Calculated properties

crystal & symmetry & case & method & remark & change in the rigid work of separation per Cr atom (from the pure crystal's) [eV] & peak traction (in rigid separation, estimated at r2SCAN's peak opening) [GPa] & relative change in the peak traction (from the pure crystal's, estimated at r2SCAN's peak opening) [%] \\
\hline
TiN & Fm-3m & cleavage through a sheet of Cr on Ti sites in the (100) plane, 2.79 Cr per nm² or 1 per 4 primitive cells of the plane, neutral cell, cut between atomic planes 2.12 Å apart, with Ti and N outermost on both sides & r²SCAN+rVV10 on r²SCAN geometries & not checked against measurements & -0.38 & 33.7 & -0.9 \\